At the BEEF-vdW, on RPBE's structures level, orthorhombic Nb2N3(013) [No. 62] (slab: large) shows an energy of adsorption Ead of oxygen at the BEEF-vdW level of -0.04 eV.

At the PBEsol level, hexagonal VNi2Be(10-10) [No. 194] (without spin polarization) shows a γ_surf of 2.67 J/m2.

According to QSGW with the vertex, monoclinic Ca3P2 [No. 12] has a quasiparticle band gap from QSGW including vertex corrections of 2.95 eV and a minimum direct band gap from QSGW with vertex corrections of 2.95 eV.

According to HSEsol, orthorhombic BaY2Te4 [No. 62] has an E_f of -1.82 eV per atom.